C (P63/mmc), graphitic structure, in tension along [2-1-10], other stresses relaxed by r2SCAN+rVV10 => distance between the C-C neighbours that the load stretches most (at 22.5% tensile strain) 1.661 Å, distance between the C-C neighbours that the load stretches most (at 25% tensile strain) 1.692 Å, distance between the C-C neighbours that the load stretches most (at 27.5% tensile strain) 1.723 Å, distance between the C-C neighbours that the load stretches most (at 30% tensile strain) 1.751 Å, distance between the C-C neighbours that the load stretches most (at 32.5% tensile strain) 1.781 Å, distance between the C-C neighbours that the load stretches most (at 35% tensile strain) 1.809 Å
*SiH₂F → *SiH₂ + *F on Mo₅Si₃(110) (Si-terminated) by rev-vdW-DF2 (remark: this method missed its lab check) => activation barrier from the adsorbed reactant 1.14 eV
gas-phase reaction IrF3 → IrF2 + F by CCSD(T)//PBE0-D3(BJ) (remark: not checked against measurements; the program warned about an electronic state) => bond dissociation enthalpy at 298 K 291.5 kJ/mol
gas-phase Cl-loss channel [AsCl₃]⁺ → [AsCl₂]⁺ + Cl by ωB97M-V//ωB97X-D3(BJ) (remark: not checked against measurements) => dissociation energy at 0 K 1.39 eV
BaZrO₃ (I4/mcm) by HSE06 on r2SCAN+rVV10 geometries (remark: its symmetry isn't settled) => computed band gap 4.75 eV; vs observed: BaZrO3 (cubic perovskite, Pm-3m): band gap = 5.3 eV
one Sc atom on a perfect, vacancy-free 1T-ZrS₂ ML sheet (freestanding), at its adsorption site by r2SCAN+rVV10 (remark: this method missed its lab check) => distance from the sheet's mid-plane 2.56 Å
symmetric cleavage of gas-phase (CH₂SiH₃)₂ to give CH₂SiH₃ + CH₂SiH₃, parent molecule: 1,4-disilabutane by PBE0-D3(BJ)//ωB97X-D3(BJ) (remark: not checked against measurements) => bond dissociation energy at 0 K 3.46 eV
*SiHF₂ → *SiF₂ + *H on the Ni/Si-terminated NiSi(111) facet by optB88-vdW//rev-vdW-DF2 (remark: the same calculation in rev-vdW-DF2 missed its lab check) => activation barrier from the adsorbed reactant 0.41 eV
C11b WSi₂ (413) twin boundary by DFT-r2SCAN => radius of the largest interstitial hole, to the nearest nucleus 2.11 Å
gas-phase reaction AlH2(OtBu) → AlH2(OH) + Me2C=CH2 by CCSD(T)//PBE0-D3(BJ) (remark: not checked against measurements) => activation enthalpy at 298 K (one step) 256.2 kJ/mol
low-density a-InGaZnO₄ containing one V_O, ρ = 5.24 g cm⁻³, sample #6 (168 atoms), Fermi level at the CBM, relative to ½O₂ by HISS (remark: a learned potential made the glass; not checked against measurements; corrected for the glass's own relaxation) => lowest formation energy plus long-range migration barrier (charge +2) 5.52 eV
ZrRuSi (P-62m), r2SCAN structure by HSE06 + Boltzmann transport with a constant mean free path (remark: the same calculation in r2SCAN missed its lab check; so anisotropic that a polycrystal's value can lie far from the mean) => apparent carrier density from the size of the mean Hall coefficient at 295 K 1.57 ×10²² cm⁻³, Hall mobility at 295 K per nm of mean free path 2.54 cm²/(V s)
the gas-phase ion-pair formation e⁻ + Se(SH) → Se⁺ + SH⁻ + e⁻ by B2GP-PLYP-D3(BJ)//ωB97X-D3(BJ) (remark: not checked against measurements) => thermochemical threshold energy at 0 K 10.08 eV
NH₃ on Rh(111) in the presence of preadsorbed Cp (1.9 × 10¹⁴ cm⁻²), supercell area of 1.57 nm² by rev-vdW-DF2 (remark: this method missed its lab check on clean surfaces) => adsorption energy (negative if bound) -0.89 eV
reaction Ir(acac)* → Ir* + acac* on Ir(211), acac: acetylacetonate by optB88-vdW//rev-vdW-DF2 (remark: the same calculation in rev-vdW-DF2 missed its lab check; the saddle is mainly another motion than the bond's breaking) => activation barrier from the adsorbed reactant 0.56 eV
bare Cu(111) surface, reaction C2H5S* → C2H5* + S* at a full inhibitor layer of ethanethiol (bound by EtSH → C2H5S* + ½ H2; 6.1 per nm²), surface cell area 1.48 nm² by RPBE//r2SCAN+rVV10 (remark: r2SCAN+rVV10 missed its lab check on layers' densities and losses; the products may lie far above their lowest places) => reaction energy (to the adsorbed products) 0.64 eV